Calculated properties

formula, symmetry, method, result
Ti3TaRu4, "I4/mmm, no. 139", r²SCAN, ε2 at 3 eV excluding the intraband (Drude) term 30; ε2 at 5 eV excluding the intraband (Drude) term 17
CuAg4Au4, "I4/mmm, no. 139", r²SCAN, ε2 at 0.5 eV excluding the intraband (Drude) term 58; ε2 at 0.75 eV excluding the intraband (Drude) term 33; ε2 at 1 eV excluding the intraband (Drude) term 12; ε2 at 1.25 eV excluding the intraband (Drude) term 5.6; ε2 at 1.5 eV excluding the intraband (Drude) term 3.2; ε2 at 2 eV excluding the intraband (Drude) term 1.9
ZnGa4, "Fmmm, no. 69", r²SCAN, ε2 at 0.5 eV excluding the intraband (Drude) term 134; ε2 at 0.75 eV excluding the intraband (Drude) term 73; ε2 at 1 eV excluding the intraband (Drude) term 34; ε2 at 1.25 eV excluding the intraband (Drude) term 28; ε2 at 1.5 eV excluding the intraband (Drude) term 21; ε2 at 2 eV excluding the intraband (Drude) term 13
AgGa5, "Cmmm, no. 65", r²SCAN, ε2 at 0.5 eV excluding the intraband (Drude) term 122; ε2 at 0.75 eV excluding the intraband (Drude) term 92; ε2 at 1 eV excluding the intraband (Drude) term 83; ε2 at 1.25 eV excluding the intraband (Drude) term 58; ε2 at 1.5 eV excluding the intraband (Drude) term 47; ε2 at 2 eV excluding the intraband (Drude) term 21
MnNi2Ga2, "P-3m1, no. 164", r²SCAN, ε2 at 3 eV excluding the intraband (Drude) term 14; ε2 at 5 eV excluding the intraband (Drude) term 8.2
Ac4ThP5, "I4/m, no. 87", r²SCAN+rVV10, ε2 at 0.5 eV excluding the intraband (Drude) term 3.4; ε2 at 0.75 eV excluding the intraband (Drude) term 1.0; ε2 at 1 eV excluding the intraband (Drude) term 0.61; ε2 at 1.25 eV excluding the intraband (Drude) term 0.38; ε2 at 1.5 eV excluding the intraband (Drude) term 2.1; ε2 at 2 eV excluding the intraband (Drude) term 6.3
niobium carbide, "P63/mmc, no. 194", r²SCAN, ε2 at 3 eV excluding the intraband (Drude) term 13; ε2 at 5 eV excluding the intraband (Drude) term 14
Hf2CuP, "P21/m, no. 11", r²SCAN, ε2 at 0.5 eV excluding the intraband (Drude) term 36; ε2 at 0.75 eV excluding the intraband (Drude) term 30; ε2 at 1 eV excluding the intraband (Drude) term 20; ε2 at 1.25 eV excluding the intraband (Drude) term 16; ε2 at 1.5 eV excluding the intraband (Drude) term 15; ε2 at 2 eV excluding the intraband (Drude) term 13
Ti4Rh2N, "Fd-3m, no. 227", r²SCAN, ε2 at 3 eV excluding the intraband (Drude) term 27; ε2 at 5 eV excluding the intraband (Drude) term 11
TaNb2Rh, "P42/mmc, no. 131", r²SCAN, ε2 at 0.5 eV excluding the intraband (Drude) term 93; ε2 at 0.75 eV excluding the intraband (Drude) term 77; ε2 at 1 eV excluding the intraband (Drude) term 57; ε2 at 1.25 eV excluding the intraband (Drude) term 53; ε2 at 1.5 eV excluding the intraband (Drude) term 52; ε2 at 2 eV excluding the intraband (Drude) term 37
Ba4SiTeI2, P2/m, r²SCAN+rVV10, ε2 at 0.5 eV excluding the intraband (Drude) term 3.1; ε2 at 0.75 eV excluding the intraband (Drude) term 3.6; ε2 at 1 eV excluding the intraband (Drude) term 3.8; ε2 at 1.25 eV excluding the intraband (Drude) term 4.4; ε2 at 1.5 eV excluding the intraband (Drude) term 3.4; ε2 at 2 eV excluding the intraband (Drude) term 3.3
LaIrPdGa2, "P4/nmm, no. 129", r²SCAN, ε2 at 3 eV excluding the intraband (Drude) term 12; ε2 at 5 eV excluding the intraband (Drude) term 6.7
SrAg2BiSb, P4/nmm, r²SCAN+rVV10, ε2 at 0.5 eV excluding the intraband (Drude) term 12; ε2 at 0.75 eV excluding the intraband (Drude) term 25; ε2 at 1 eV excluding the intraband (Drude) term 13; ε2 at 1.25 eV excluding the intraband (Drude) term 7.4; ε2 at 1.5 eV excluding the intraband (Drude) term 6.0; ε2 at 2 eV excluding the intraband (Drude) term 13
BaMgCu2, "R-3m, no. 166", r²SCAN, ε2 at 0.5 eV excluding the intraband (Drude) term 40; ε2 at 0.75 eV excluding the intraband (Drude) term 36; ε2 at 1 eV excluding the intraband (Drude) term 23; ε2 at 1.25 eV excluding the intraband (Drude) term 17; ε2 at 1.5 eV excluding the intraband (Drude) term 15; ε2 at 2 eV excluding the intraband (Drude) term 7.2
In2Hf3Se6, "C2/m, no. 12", r²SCAN+rVV10, ε2 at 0.5 eV excluding the intraband (Drude) term 12; ε2 at 0.75 eV excluding the intraband (Drude) term 4.9; ε2 at 1 eV excluding the intraband (Drude) term 2.3; ε2 at 1.25 eV excluding the intraband (Drude) term 1.3; ε2 at 1.5 eV excluding the intraband (Drude) term 1.3; ε2 at 2 eV excluding the intraband (Drude) term 3.7
cubic quadruple perovskite CdMn7O12, -, r²SCAN+U, ε2 at 0.5 eV excluding the intraband (Drude) term 7.7; ε2 at 0.75 eV excluding the intraband (Drude) term 8.8; ε2 at 1 eV excluding the intraband (Drude) term 7.7; ε2 at 1.25 eV excluding the intraband (Drude) term 4.5; ε2 at 1.5 eV excluding the intraband (Drude) term 2.5; ε2 at 2 eV excluding the intraband (Drude) term 2.6
SrRh3B2, "P6/mmm, no. 191", r²SCAN, ε2 at 3 eV excluding the intraband (Drude) term 11; ε2 at 5 eV excluding the intraband (Drude) term 6.7
Sr3Ca3Zn4, Amm2, r²SCAN, ε2 at 3 eV excluding the intraband (Drude) term 1.3; ε2 at 5 eV excluding the intraband (Drude) term 2.7
Ca2Ag3Zn, "Cm, no. 8", r²SCAN, ε2 at 3 eV excluding the intraband (Drude) term 3.7; ε2 at 5 eV excluding the intraband (Drude) term 3.6
C14H16AuS6, P-1, r²SCAN+rVV10, ε2 at 0.5 eV excluding the intraband (Drude) term 0.57; ε2 at 0.75 eV excluding the intraband (Drude) term 8.5; ε2 at 1 eV excluding the intraband (Drude) term 0.44; ε2 at 1.25 eV excluding the intraband (Drude) term 0.29; ε2 at 1.5 eV excluding the intraband (Drude) term 0.63; ε2 at 2 eV excluding the intraband (Drude) term 0.16
Zr2Mn3Ir, "R-3m, no. 166", r²SCAN, ε2 at 3 eV excluding the intraband (Drude) term 17; ε2 at 5 eV excluding the intraband (Drude) term 11
Hf2NbGe, "P4/mmm, no. 123", r²SCAN, ε2 at 0.5 eV excluding the intraband (Drude) term 45; ε2 at 0.75 eV excluding the intraband (Drude) term 42; ε2 at 1 eV excluding the intraband (Drude) term 34; ε2 at 1.25 eV excluding the intraband (Drude) term 29; ε2 at 1.5 eV excluding the intraband (Drude) term 28; ε2 at 2 eV excluding the intraband (Drude) term 20
La2Pd2Au, Cmmm, r²SCAN, ε2 at 0.5 eV excluding the intraband (Drude) term 52; ε2 at 0.75 eV excluding the intraband (Drude) term 32; ε2 at 1 eV excluding the intraband (Drude) term 23; ε2 at 1.25 eV excluding the intraband (Drude) term 20; ε2 at 1.5 eV excluding the intraband (Drude) term 14; ε2 at 2 eV excluding the intraband (Drude) term 11
Nb3Mo4, I4/mmm, r²SCAN, ε2 at 0.5 eV excluding the intraband (Drude) term 44; ε2 at 0.75 eV excluding the intraband (Drude) term 47; ε2 at 1 eV excluding the intraband (Drude) term 32; ε2 at 1.25 eV excluding the intraband (Drude) term 27; ε2 at 1.5 eV excluding the intraband (Drude) term 31; ε2 at 2 eV excluding the intraband (Drude) term 27
La3O4Te, "P4/mmm, no. 123", r²SCAN, ε2 at 0.5 eV excluding the intraband (Drude) term 13; ε2 at 0.75 eV excluding the intraband (Drude) term 4.6; ε2 at 1 eV excluding the intraband (Drude) term 2.8; ε2 at 1.25 eV excluding the intraband (Drude) term 1.7; ε2 at 1.5 eV excluding the intraband (Drude) term 0.98; ε2 at 2 eV excluding the intraband (Drude) term 0.50
Hf4NS5, "C2/m, no. 12", r²SCAN, ε2 at 3 eV excluding the intraband (Drude) term 8.3; ε2 at 5 eV excluding the intraband (Drude) term 5.1
AuSn2Sb2, "Pbam, no. 55", r²SCAN+rVV10, ε2 at 3 eV excluding the intraband (Drude) term 13; ε2 at 5 eV excluding the intraband (Drude) term 4.1
Ti4Fe7Ge6, "Im-3m, no. 229", r²SCAN, ε2 at 3 eV excluding the intraband (Drude) term 16; ε2 at 5 eV excluding the intraband (Drude) term 10
Mg6PdIn5, "Cmmm, no. 65", r²SCAN, ε2 at 3 eV excluding the intraband (Drude) term 7.8; ε2 at 5 eV excluding the intraband (Drude) term 2.2
SrScMg2, "P4/mmm, no. 123", r²SCAN, ε2 at 3 eV excluding the intraband (Drude) term 5.8; ε2 at 5 eV excluding the intraband (Drude) term 3.2
BaMgZnSi2, I-4m2, r²SCAN, ε2 at 0.5 eV excluding the intraband (Drude) term 19; ε2 at 0.75 eV excluding the intraband (Drude) term 9.8; ε2 at 1 eV excluding the intraband (Drude) term 9.3; ε2 at 1.25 eV excluding the intraband (Drude) term 12; ε2 at 1.5 eV excluding the intraband (Drude) term 17; ε2 at 2 eV excluding the intraband (Drude) term 17
Fe5Co2, "I4/mmm, no. 139", r²SCAN, ε2 at 0.5 eV excluding the intraband (Drude) term 32; ε2 at 0.75 eV excluding the intraband (Drude) term 25; ε2 at 1 eV excluding the intraband (Drude) term 24; ε2 at 1.25 eV excluding the intraband (Drude) term 21; ε2 at 1.5 eV excluding the intraband (Drude) term 21; ε2 at 2 eV excluding the intraband (Drude) term 19